Computed values

When Mg2Cu4S3Te3 (P3m1) is calculated with PET-OMat-S (machine-learned potential), the formation energy is -0.47 eV/atom.

We ran SevenNet-0 (machine-learned potential) on Zr3Ge3N8 (R3) (remark: without LO-TO splitting) and found that its highest zone-center phonon frequency is 758 cm-1.

When cubic diamond (carbon) (biaxially strained by -1.5% in the (001) plane, cell otherwise fixed) is calculated with PBE, the mean distance to the nearest neighbour is 1.532 Å, the shortest distance from C to its first shell of neighbours is 1.532 Å and the longest distance from C to its first shell of neighbours is 1.532 Å.

When LaZn (Pm-3m) (keeping the YZn lattice) is calculated with SevenNet-0 (machine-learned potential), the shear modulus (Hill average) is 17.57 GPa, the Young's modulus (Hill average) is 48.94 GPa, the elastic constant C11 is 85.75 GPa, the elastic constant C12 is 71.51 GPa, the elastic constant C44 is 31.63 GPa and the Poisson's ratio (Hill average) is 0.393.